First-principles data

Q: What does r2SCAN + Landauer transport give for P impurity at the hcp Ru (20-21)[1-210] symmetric tilt GB (sitting substitutionally on Ru positions, solute excess counted as 4.18 solute atoms per nm²) (remark: this method missed its lab check on pure metals' clean boundaries; may not be converged)?
A: The specific resistance added to the clean boundary's is 0.23 fΩ m², the specific resistance is 0.696 fΩ m², the mean electron reflection probability is 51.1 % and the Landauer conductance per area is 0.7343 ×10¹⁵ S/m².

Task: estimate the LAK + Landauer transport result for O at the symmetric Σ9 (114)[1-10] tilt GB in Cu (fcc) (interstitial impurity, 0.92 impurity atoms per nm²) (remark: the same calculation in r2SCAN missed its lab check on pure metals' clean boundaries; a lower structure may exist; may not be converged).
Answer: specific resistance added to the clean boundary's 0.103 fΩ m², specific resistance 0.225 fΩ m², mean electron reflection probability 20.3 % and Landauer conductance per area 0.9004 ×10¹⁵ S/m²

Q: What does r2SCAN + Landauer transport give for N at the Σ7(321)[-111] symmetric tilt GB in bcc Mo (interstitial impurity, 1.08 impurity atoms per nm²) (remark: this method missed its lab check on pure metals' clean boundaries; may not be converged)?
A: The specific resistance added to the clean boundary's is 0.020 fΩ m², the specific resistance is 0.787 fΩ m², the mean electron reflection probability is 48.4 % and the Landauer conductance per area is 0.6152 ×10¹⁵ S/m².

Q: What does LAK + Landauer transport give for an interstitial hydrogen impurity at a Σ5 [001](210) symmetric tilt boundary in NiAl (CsCl structure) (solute coverage 1.36 atoms/nm²) (remark: the same calculation in r2SCAN missed its lab check on pure metals' clean boundaries; may not be converged)?
A: The specific resistance added to the clean boundary's is 0.020 fΩ m², the specific resistance is 0.871 fΩ m², the mean electron reflection probability is 46.9 % and the Landauer conductance per area is 0.5385 ×10¹⁵ S/m².